DFT results

When double perovskite Ba2LuIrO6 is calculated with PBEsol, the room-temperature resistivity is 71 micro-ohm cm.
We ran r2SCAN on cubic tungsten mononitride (Pm-3m, no. 221) (remark: without LO-TO splitting) and found that its top zone-centre optical mode is 594 cm⁻¹.